DFT results

Formula  Symmetry  Case  Method  Result
SrSiO3 (strontium metasilicate)  Pm-3m  biaxially strained by -1.5% in the (001) plane, cell otherwise fixed  HSE06  calculated minimum direct band gap 5.927 eV; orientationally averaged effective hole mass (harmonic average) 0.864 m0; strain energy 8.006 meV/atom; avg. in-plane stress (+ = tension) -8.577 GPa
AgBC4PN3  R3m  -2.4% uniaxial strain parallel to [11-20]  PBE0-1/3  calculated minimum direct band gap 6.567 eV
ZrSn2PtS8  P3m1  -  DD-PBE0  calculated minimum direct band gap 1.820 eV
Cs2NaP  P6_3/mmc  using the Rb2NaP cell parameters  BLYP+D3(BJ)  calculated minimum direct band gap 1.161 eV